First-principles data

Calculations on Fe2Ga2Ge (space group P-3m1) with SevenNet-0 (machine-learned potential) (remark: not the ground state) yield a shear modulus (Hill average) of 23.10 GPa, a Young's modulus (Hill average) of 63.70 GPa, an elastic constant C11 of 120.4 GPa, an elastic constant C12 of 88.65 GPa, an elastic constant C13 of 52.70 GPa and an elastic constant C33 of 159.4 GPa.

Calculations on HgMg6O7 (space group Immm) with PET-OMAD-S (machine-learned potential) yield a shear modulus (Hill average) of 83.11 GPa, a Young's modulus (Hill average) of 210.0 GPa, a Poisson's ratio (Hill average) of 0.263, a longitudinal speed of sound in a polycrystal of 6.959 km/s, a transverse speed of sound in a polycrystal of 3.945 km/s and an elastic Debye temperature of 602.5 K.

With SG4, we obtain for AsBa (space group P-6m2) a shear modulus (Hill average) of 16.53 GPa, a Young's modulus (Hill average) of 42.91 GPa, an elastic constant C11 of 67.47 GPa, an elastic constant C12 of 41.60 GPa, an elastic constant C13 of 15.06 GPa and an elastic constant C33 of 51.60 GPa.

Calculations on Al2As2InSb (space group Pm) with DFT (PBEsol) yield a shear modulus (Hill average) of 30.67 GPa, a Young's modulus (Hill average) of 78.42 GPa, a Poisson's ratio (Hill average) of 0.279, a Vickers hardness (empirical estimate) of 4.631 GPa and a longitudinal speed of sound in a polycrystal of 4.647 km/s.

Calculations on AlF6Rh (space group R-3) with DFT (PBEsol) yield a shear modulus (Hill average) of 47.09 GPa, a Young's modulus (Hill average) of 107.0 GPa, an elastic constant C11 of 98.80 GPa, an elastic constant C12 of -9.11 GPa and an elastic constant C13 of 42.97 GPa.

Calculations on AsGdNi (space group P6_3/mmc) with SevenNet-0 (machine-learned potential) yield a shear modulus (Hill average) of 30.15 GPa, a Young's modulus (Hill average) of 82.21 GPa, an elastic constant C11 of 165.9 GPa, an elastic constant C12 of 107.4 GPa, an elastic constant C13 of 72.53 GPa and an elastic constant C33 of 108.5 GPa.

With SevenNet-l3i5 (machine-learned potential), we obtain for AgNiPd3 (space group C2/c) a shear modulus (Hill average) of 47.53 GPa, a Young's modulus (Hill average) of 129.9 GPa, a highest zone-centre vibration of the computed cell of 210.4 cm⁻¹, an energy of mixing from Pd4Ag and Ni4Ag in the Immm structure of 46.37 meV/atom, a Poisson's ratio (Hill average) of 0.367 and a longitudinal speed of sound in a polycrystal of 4.590 km/s.

Calculations on InRh2Ru (space group Fm-3m) with hybrid DFT (HSE06) (remark: doubtful: the cell is unstable against strain in DFT) yield a shear modulus (Hill average) of 70.86 GPa, a Young's modulus (Hill average) of 188.4 GPa, an elastic constant C11 of 230.5 GPa, an elastic constant C12 of 160.4 GPa, an elastic constant C44 of 113.2 GPa and a Poisson's ratio (Hill average) of 0.329.

With SevenNet-0 (machine-learned potential), we obtain for Al2CO (space group I-42d) a shear modulus (Hill average) of 50.61 GPa, a Young's modulus (Hill average) of 135.1 GPa, an elastic constant C11 of 157.6 GPa, an elastic constant C12 of 124.5 GPa, an elastic constant C13 of 113.2 GPa and an elastic constant C33 of 216.9 GPa.

Calculations on AsBiMo (space group Cmc2_1) with PET-MAD-S 1.6 (machine-learned potential) yield a shear modulus (Hill average) of 58.10 GPa, a Young's modulus (Hill average) of 149.3 GPa, a Poisson's ratio (Hill average) of 0.284, a longitudinal speed of sound in a polycrystal of 4.387 km/s, a transverse speed of sound in a polycrystal of 2.408 km/s and an elastic Debye temperature of 289.8 K.

Calculations on O6Ra2SnZr (space group Fm-3m) with DFT (PBEsol) yield a shear modulus (Hill average) of 93.89 GPa, a Young's modulus (Hill average) of 234.4 GPa, an elastic constant C11 of 280.4 GPa, an elastic constant C12 of 92.72 GPa and an elastic constant C44 of 93.91 GPa.

Calculations on Bi2Ge2S5 (space group R3m) with rVV10 yield a shear modulus (Hill average) of 14.79 GPa, a Young's modulus (Hill average) of 39.02 GPa, an elastic constant C11 of 71.53 GPa, an elastic constant C12 of 32.64 GPa, an elastic constant C13 of 22.07 GPa and an elastic constant C33 of 42.13 GPa.

Calculations on CCuNb2 (space group P6_3/mmc) with SevenNet-l3i5 (machine-learned potential) yield a shear modulus (Hill average) of 59.69 GPa, a Young's modulus (Hill average) of 161.7 GPa, an elastic constant C11 of 240.1 GPa, an elastic constant C12 of 134.2 GPa, an elastic constant C13 of 167.3 GPa and an elastic constant C33 of 256.6 GPa.

Calculations on Cd2O4Sn (space group C2/m) with DFT (PBEsol) (remark: doubtful: two programs disagree under PBEsol) yield a shear modulus (Hill average) of 31.85 GPa, a Young's modulus (Hill average) of 84.53 GPa, a Poisson's ratio (Hill average) of 0.327, a longitudinal speed of sound in a polycrystal of 4.141 km/s, a transverse speed of sound in a polycrystal of 2.099 km/s and an elastic Debye temperature of 295.1 K.

With PET-MAD-S 1.6+D3(BJ) (machine-learned potential), we obtain for RaSrBr4 (space group R-3m) a shear modulus (Hill average) of 7.55 GPa, a Young's modulus (Hill average) of 20.79 GPa, an elastic constant C11 of 37.95 GPa, an elastic constant C12 of 24.10 GPa, an elastic constant C13 of 24.21 GPa and an elastic constant C33 of 34.18 GPa.

With PET-OMAD-S+D3(BJ) (machine-learned potential), we obtain for ordered BaS0.25Se0.75 (space group Cmmm) a shear modulus (Hill average) of 22.84 GPa, a Young's modulus (Hill average) of 58.48 GPa, a Poisson's ratio (Hill average) of 0.280, a longitudinal speed of sound in a polycrystal of 3.818 km/s, a transverse speed of sound in a polycrystal of 2.110 km/s and an elastic Debye temperature of 218.0 K.

With PET-OMat-S (machine-learned potential), we obtain for Mn3CrRu4 (space group Im-3m) a shear modulus (Hill average) of 95.18 GPa, a Young's modulus (Hill average) of 249.7 GPa, an elastic constant C11 of 295.3 GPa, an elastic constant C12 of 183.3 GPa, an elastic constant C44 of 135.8 GPa and a Poisson's ratio (Hill average) of 0.311.

With PET-OMAD-S (machine-learned potential), we obtain for Cu4Mg3Y (space group P4/mmm) a shear modulus (Hill average) of 30.04 GPa, a Young's modulus (Hill average) of 78.95 GPa, an elastic constant C11 of 127.5 GPa, an elastic constant C12 of 27.44 GPa, an elastic constant C13 of 57.89 GPa and an elastic constant C33 of 95.10 GPa.

With SevenNet-l3i5 (machine-learned potential), we obtain for AsAuLa (space group P6_3/mmc) (remark: doubtful: it relaxed to a cell whose proportions differ from the given one's by over 8%) a shear modulus (Hill average) of 26.03 GPa, a Young's modulus (Hill average) of 69.51 GPa, an elastic constant C11 of 135.7 GPa, an elastic constant C12 of 76.54 GPa, an elastic constant C13 of 45.25 GPa and an elastic constant C33 of 74.78 GPa.

With PET-OMAD-S (machine-learned potential), we obtain for pyrite-type As2Pd a shear modulus (Hill average) of 55.04 GPa, a Young's modulus (Hill average) of 143.1 GPa, an elastic constant C11 of 214.9 GPa, an elastic constant C12 of 71.16 GPa, an elastic constant C44 of 45.99 GPa and a highest zone-centre vibration of the computed cell of 257.9 cm⁻¹.

Calculations on Ca3MoO6 (space group C2/m) with DFT (PBEsol) yield a shear modulus (Hill average) of 53.31 GPa, a Young's modulus (Hill average) of 140.0 GPa, a Poisson's ratio (Hill average) of 0.313, a longitudinal speed of sound in a polycrystal of 6.987 km/s and a transverse speed of sound in a polycrystal of 3.643 km/s.

Calculations on Sn2TaV (space group Imm2) with PET-MAD-S 1.6 (machine-learned potential) yield a shear modulus (Hill average) of 67.93 GPa, a Young's modulus (Hill average) of 168.8 GPa, a highest zone-centre vibration of the computed cell of 303.8 cm⁻¹, an energy of mixing from VSn and TaSn in the P6/mmm structure of 24.11 meV/atom, a Poisson's ratio (Hill average) of 0.242 and a longitudinal speed of sound in a polycrystal of 4.692 km/s.

With DFT (PBEsol), we obtain for SrGeSb2O8 (space group C2/m) a shear modulus (Hill average) of 30.88 GPa, a Young's modulus (Hill average) of 77.11 GPa, a Poisson's ratio (Hill average) of 0.248, a longitudinal speed of sound in a polycrystal of 4.224 km/s and a transverse speed of sound in a polycrystal of 2.444 km/s.

Calculations on Rb2K2CdBi2 (space group R-3m) with PET-OMat-S (machine-learned potential) yield a shear modulus (Hill average) of 5.54 GPa, a Young's modulus (Hill average) of 13.98 GPa, an elastic constant C11 of 18.40 GPa, an elastic constant C12 of 5.75 GPa, an elastic constant C13 of 4.04 GPa and an elastic constant C33 of 23.72 GPa.

With hybrid DFT (HSE06), we obtain for Mo2Ti3Mn (space group R-3m) a shear modulus (Hill average) of 89.06 GPa, a Young's modulus (Hill average) of 228.7 GPa, an elastic constant C11 of 290.7 GPa, an elastic constant C12 of 79.32 GPa, an elastic constant C13 of 138.3 GPa and an elastic constant C33 of 306.2 GPa.

Calculations on Ba2Bi2O2Te3 (space group C2/m) with MACE-MPA-0 (machine-learned potential) yield a shear modulus (Hill average) of 17.82 GPa, a Young's modulus (Hill average) of 44.13 GPa, a Poisson's ratio (Hill average) of 0.238, a longitudinal speed of sound in a polycrystal of 2.826 km/s, a transverse speed of sound in a polycrystal of 1.656 km/s and an elastic Debye temperature of 173.2 K.

With PET-OMat-S (machine-learned potential), we obtain for HgMgSe3Zn (space group Pmm2) a shear modulus (Hill average) of 18.16 GPa, a Young's modulus (Hill average) of 48.23 GPa, a Poisson's ratio (Hill average) of 0.328, a longitudinal speed of sound in a polycrystal of 3.624 km/s, a transverse speed of sound in a polycrystal of 1.833 km/s and an elastic Debye temperature of 203.9 K.

Calculations on Ti2PtAl3 (space group P3m1) with PET-OMat-S (machine-learned potential) yield a shear modulus (Hill average) of 24.14 GPa, a Young's modulus (Hill average) of 67.53 GPa, an elastic constant C11 of 133.5 GPa, an elastic constant C12 of 100.3 GPa, an elastic constant C13 of 82.50 GPa and an elastic constant C33 of 213.4 GPa.

With PET-OMAD-S (machine-learned potential), we obtain for ordered AlAs0.25P0.75 (space group P3m1) a shear modulus (Hill average) of 39.14 GPa, a Young's modulus (Hill average) of 101.0 GPa, an elastic constant C11 of 138.2 GPa, an elastic constant C12 of 60.45 GPa, an elastic constant C13 of 42.15 GPa and an elastic constant C33 of 154.4 GPa.

Calculations on N2Si (space group Pa-3) with DFT (PBEsol) yield a shear modulus (Hill average) of 349.9 GPa, a Young's modulus (Hill average) of 781.1 GPa, an elastic constant C11 of 752.2 GPa, an elastic constant C12 of 132.9 GPa and an elastic constant C44 of 379.6 GPa.

Calculations on SbTa2Ti (space group P4_2/mmc) with SevenNet-0 (machine-learned potential) yield a shear modulus (Hill average) of 65.76 GPa, a Young's modulus (Hill average) of 176.7 GPa, an elastic constant C11 of 303.4 GPa, an elastic constant C12 of 119.0 GPa, an elastic constant C13 of 146.7 GPa and an elastic constant C33 of 263.4 GPa.

With PET-OMat-S (machine-learned potential), we obtain for Ag3Ca6CuMg2 (space group I4mm) a shear modulus (Hill average) of 13.53 GPa, a Young's modulus (Hill average) of 35.18 GPa, a highest zone-centre vibration of the computed cell of 190.8 cm⁻¹, an energy of mixing from Ca3MgAg2 and Ca3MgCu2 in the P4/mmm structure of 3.789 meV/atom, a Poisson's ratio (Hill average) of 0.300 and a longitudinal speed of sound in a polycrystal of 3.699 km/s.